First-principles data

compound; case; theory; remark; result
bare Ru(0001); "reaction HfCl4 → HfCl3* + Cl* at a full inhibitor layer of (dimethylamino)dimethyl(octyl)silane (bound by SiMe2(nOct)(NMe2) → SiC12H28N* + ½ H2; 1.9 per nm²), less one molecule per cell,, 1.57 nm² cell, gas at 10 Pa"; transition-state theory on r2SCAN+rVV10; "not checked against measurements; from a constrained structure, not a true saddle; the inhibitors move aside, over an unknown barrier; the rate leaves out the wait in a deeper state, so may be far too fast; the reference layer relaxed to a lower form; the top may be a constrained point on the way into the layer; with estimated vibrations"; "log10 of the site-normalized net reaction rate in s⁻¹ at 150 °C, with competing channels neglected 4.2; log10 of the site-normalized net reaction rate in s⁻¹ at 250 °C, with competing channels neglected 4.1; log10 of the site-normalized net reaction rate in s⁻¹ at 350 °C, with competing channels neglected 4.0"
bare W(110) surface; "reaction [C4H9S]* + Al(iBu)3 → iBu* + [C4H9S]Al(iBu)2 (Al(iBu)3 = triisobutylaluminium) at a full inhibitor layer of butanethiol (bound by BuSH → C4H9S* + ½ H2; 6.1 per nm²), less one molecule per cell,, surface cell area 1.48 nm², p = 10 Pa"; transition-state theory on rev-vdW-DF2//r2SCAN+rVV10; "not checked against measurements; from a constrained structure, not a true saddle; the final products' energy is unknown; the reference layer relaxed to a lower form; with estimated vibrations"; "log10 of the site-normalized net reaction rate in s⁻¹ at 150 °C, with competing channels neglected -51.7; log10 of the site-normalized net reaction rate in s⁻¹ at 250 °C, with competing channels neglected -42.5; log10 of the site-normalized net reaction rate in s⁻¹ at 350 °C, with competing channels neglected -36.3"
non-crystalline HfO2 with 6.7 surface OH groups per square nanometer; "reaction O-H* + HfCl4 → O-HfCl3* + HCl at a full inhibitor layer of aniline (bound by aniline + OH* → C6H6N* + H2O; 4.2 per nm²), less one molecule per cell,, surface cell area 1.19 nm², p = 10 Pa"; transition-state theory on HSE06-D3(BJ)//r2SCAN+rVV10; "not checked against measurements; from a constrained structure, not a true saddle; one patch of a glass that a learned potential made; the top may be a constrained point on the way into the layer; with estimated vibrations"; "log10 of the site-normalized net reaction rate in s⁻¹ at 250 °C, with competing channels neglected 4.0; log10 of the site-normalized net reaction rate in s⁻¹ at 350 °C, with competing channels neglected 3.6"
pristine (100) surface of TiN; reaction AlH3(NMe3) → AlH2(NMe3)* + H* (AlH3(NMe3) = trihydrido(trimethylamine)aluminium), surface cell area 1.16 nm², p = 10 Pa; transition-state theory on r2SCAN+rVV10; "this method missed its lab check on sticking probabilities; its electronic state is in doubt; the product can fall back, so it assumes a further step that takes 1 s; with estimated vibrations"; "log10 of the site-normalized net reaction rate in s⁻¹ at 150 °C, with competing channels neglected -10.8; log10 of the site-normalized net reaction rate in s⁻¹ at 250 °C, with competing channels neglected -8.8; log10 of the site-normalized net reaction rate in s⁻¹ at 350 °C, with competing channels neglected -7.5; log10 of the site-normalized net reaction rate in s⁻¹ at 450 °C, with competing channels neglected -6.6"
amorphous SiO2 with 4.1 OH per nm²; "reaction O-H* + Ta(NtBu)(NMe2)3 → O-Ta(NHtBu)(NMe2)3* (Ta(NtBu)(NMe2)3 = (tert-butylimido)tris(dimethylamido)tantalum) at a full inhibitor layer of (dimethylamino)trimethylsilane (bound by SiMe3(NMe2) + H* → SiC3H9* + C2H7N; 2.8 per nm²), less one molecule per cell,, 1.45 nm² cell, gas at 10 Pa"; transition-state theory on ωB97M-V//r2SCAN+rVV10; "not checked against measurements; one patch of a glass that a learned potential made; the product can fall back, so it assumes a further step that takes 1 s; the slab has a lower form; with estimated vibrations"; "log10 of the site-normalized net reaction rate in s⁻¹ at 150 °C, with competing channels neglected -1.3; log10 of the site-normalized net reaction rate in s⁻¹ at 250 °C, with competing channels neglected -4.4; log10 of the site-normalized net reaction rate in s⁻¹ at 350 °C, with competing channels neglected -6.4"
bare Mo(110) surface; "reaction [C2H5S]* + Mo(CO)6 → [C2H5S]Mo(CO)5* + CO at a full inhibitor layer of diethyl sulfide (bound by Et2S → C2H5S* + C2H5*; 2.6 per nm²), surface cell area 1.54 nm², p = 10 Pa"; transition-state theory on optB88-vdW//r2SCAN+rVV10; "not checked against measurements; from a constrained structure, not a true saddle; with estimated vibrations"; "log10 of the site-normalized net reaction rate in s⁻¹ at 150 °C, with competing channels neglected -9.1; log10 of the site-normalized net reaction rate in s⁻¹ at 250 °C, with competing channels neglected -8.1; log10 of the site-normalized net reaction rate in s⁻¹ at 350 °C, with competing channels neglected -7.3"
amorphous Si3N4 with 4.3 NH2 and 4.3 NH per nm², carrying the product of RuCpEt(CO)2 → RuC9H10O2* (with new covalent bonds); reaction Ru(C5H5)Et(CO)2* + H2 → RuHEt(CO)2* + CpH, surface cell area 1.16 nm², p = 10 Pa; transition-state theory on r2SCAN+rVV10; "not checked against measurements; its edge-sharing tetrahedra may be unusually reactive; one patch of a glass that a learned potential made; the reference surface relaxed to a lower form; the slab has a lower form"; "log10 of the site-normalized net reaction rate in s⁻¹ at 150 °C, with competing channels neglected -16.6; log10 of the site-normalized net reaction rate in s⁻¹ at 250 °C, with competing channels neglected -12.8; log10 of the site-normalized net reaction rate in s⁻¹ at 350 °C, with competing channels neglected -10.2; log10 of the site-normalized net reaction rate in s⁻¹ at 450 °C, with competing channels neglected -8.3"
bare Cu(110) surface; "reaction [C4H9S]* + MoO2Cl2 → Cl* + [C4H9S]MoO2Cl at a full inhibitor layer of butanethiol (bound by BuSH → C4H9S* + ½ H2; 5.6 per nm²), surface cell area 1.08 nm², p = 10 Pa"; transition-state theory on r2SCAN+rVV10; "not checked against measurements; a lower path may exist; from a constrained structure, not a true saddle; the top may be a constrained point on the way into the layer; with estimated vibrations"; "log10 of the site-normalized net reaction rate in s⁻¹ at 250 °C, with competing channels neglected -16.1; log10 of the site-normalized net reaction rate in s⁻¹ at 400 °C, with competing channels neglected -12.5; log10 of the site-normalized net reaction rate in s⁻¹ at 550 °C, with competing channels neglected -10.1"
non-crystalline Al2O3 with 7.2 surface OH groups per square nanometer; "reaction [C2H5O]* + Mo(NtBu)2(NMe2)2 → NMe2* + [C2H5O]Mo(NtBu)2(NMe2) (Mo(NtBu)2(NMe2)2 = bis(tert-butylimido)bis(dimethylamido)molybdenum) at a full inhibitor layer of ethanol (bound by EtOH + OH* → C2H5O* + H2O; 5.4 per nm²), less one molecule per cell,, surface cell area 1.11 nm², p = 10 Pa"; transition-state theory on r2SCAN+rVV10; "not checked against measurements; crowded by its periodic images; from a constrained structure, not a true saddle; in the adsorbed product the ligand only bridges to the surface; one patch of a glass that a learned potential made; the constraint may raise the top; the slab has a lower form; with estimated vibrations"; "log10 of the site-normalized net reaction rate in s⁻¹ at 150 °C, with competing channels neglected -16.2; log10 of the site-normalized net reaction rate in s⁻¹ at 250 °C, with competing channels neglected -14.2; log10 of the site-normalized net reaction rate in s⁻¹ at 350 °C, with competing channels neglected -12.8"